MnFe6Co (space group P4/mmm), -1% isotropic strain within the (001) plane | PET-OMat-S (machine-learned potential) | strain energy per atom 1.730 meV atom⁻¹ | direction-averaged in-plane stress σ_ip (positive for tension) -2.447 GPa
CsSc3Au2Te6 (space group C2/m), [010] axis strained uniaxially by -0.75% | DFT-LDA | strain energy per atom 0.280 meV atom⁻¹ | σ (uniaxial, tension positive) -0.387 GPa
NiAgAl3 (space group P3m1), +3.6% biaxial strain in the (0001) plane | PET-OMAD-S (machine-learned potential) | strain energy per atom 26.83 meV atom⁻¹ | direction-averaged in-plane stress σ_ip (positive for tension) 7.338 GPa
ordered InSb0.25As0.75 (space group P-43m), +3% isotropic strain within the (001) plane | LAK | strain energy per atom 10.02 meV atom⁻¹ | direction-averaged in-plane stress σ_ip (positive for tension) 1.675 GPa
GeSi2N4 (space group Pm), [001] axis strained by +1.6%, remaining dimensions unchanged | DFT (PBEsol) (remark: doubtful) | strain energy per atom 3.065 meV atom⁻¹
Hf3ZrO8 (space group P1), +1% biaxial strain in the (001) plane | DFT (PBEsol) | strain energy per atom 2.774 meV atom⁻¹ | direction-averaged in-plane stress σ_ip (positive for tension) 4.370 GPa
Ga2AlN3 (space group P63mc), -1% isotropic strain within the (10-10) plane | MACE-MPA-0 (machine-learned potential) | strain energy per atom 2.517 meV atom⁻¹ | direction-averaged in-plane stress σ_ip (positive for tension) -3.584 GPa
NiPt (space group P3m1), ε_biax = +1.6% in the (11-20) plane, all other strains zero | PET-OMat-S (machine-learned potential) | strain energy per atom 10.03 meV atom⁻¹ | direction-averaged in-plane stress σ_ip (positive for tension) 7.129 GPa
Hf2SnGeO8 (space group Immm), -0.5% biaxial strain in the (100) plane | DFT (PBE) | strain energy per atom 0.625 meV atom⁻¹ | direction-averaged in-plane stress σ_ip (positive for tension) -1.660 GPa
ordered In0.5Ga0.5N (space group P3m1), [1-100] axis strained uniaxially by -0.75% | GFN1-xTB (tight binding) | strain energy per atom 0.260 meV atom⁻¹ | σ (uniaxial, tension positive) -0.757 GPa
KLiSe (space group P4/nmm), [100] axis strained by +1.6%, remaining dimensions unchanged | PET-OMat-S (machine-learned potential) | strain energy per atom 0.919 meV atom⁻¹ | σ (uniaxial, tension positive) 0.733 GPa
HfZrCl8 (space group P2), -1% biaxial strain in the (100) plane | DFT-LDA | strain energy per atom 0.619 meV atom⁻¹ | direction-averaged in-plane stress σ_ip (positive for tension) -0.416 GPa
Ti4CN3 (space group C2/m), [100] axis strained uniaxially by +1.6% | PET-MAD-S 1.6 (machine-learned potential) | strain energy per atom 2.710 meV atom⁻¹ | σ (uniaxial, tension positive) 5.632 GPa
ordered Cd0.5Zn0.5Ga2O4 (space group F-43m), [110] axis strained uniaxially by -1.2% | DFT (PBEsol) | strain energy per atom 0.976 meV atom⁻¹ | σ (uniaxial, tension positive) -2.231 GPa
greenockite (CdS), [11-20] axis strained uniaxially by -2.4% | SevenNet-l3i5 (machine-learned potential) | strain energy per atom 2.043 meV atom⁻¹ | σ (uniaxial, tension positive) -1.034 GPa
Si9Ge3N16 (space group P1), -1.5% biaxial strain in the (100) plane | PET-OMat-S (machine-learned potential) | strain energy per atom 6.856 meV atom⁻¹ | direction-averaged in-plane stress σ_ip (positive for tension) -6.619 GPa